Simulation summary

At the LAK on r2SCAN geometries level, an In atom (bonded to 5 O and 1 H; to 5 O without the defect; 2.08 Å from the defect) at interstitial H (charge -1; as H on metal; nearest metals In at 2.1 Å, In at 2.1 Å, Zn at 2.7 Å, Ga at 2.7 Å and In at 2.7 Å) in amorphous-phase InGaZnO4 (remark: such values missed their lab check, which had only other elements; a learned potential made the glass; usually not the lowest form at this charge; the sign means little, as η is near 1) shows an indium-115 quadrupolar coupling C_Q of -186 MHz.
At the DFT-PBEsol level, a single Ru adatom on Ru(0001) with a quarter monolayer of S (remark: not checked against measurements; functionals disagree on its spin; the added element's arrangement is assumed) shows a minimum activation energy for surface diffusion by hopping of 0.716 eV.
At the r2SCAN-D4//ωB97X-D3(BJ) level, the gas-phase ion-pair formation e⁻ + Si(iPr)Cl2 → Si(iPr)Cl⁺ + Cl⁻ + e⁻ (remark: not checked against measurements) shows a thermodynamic threshold energy at 0 K of 8.04 eV.
At the DFT-HSE06 level, h-BN (monolayer, free-standing), defect: As_N (remark: depends on the cell's size; not checked against measurements) shows a formation energy when neutral (from solid As and N2 gas) of 4.81 eV.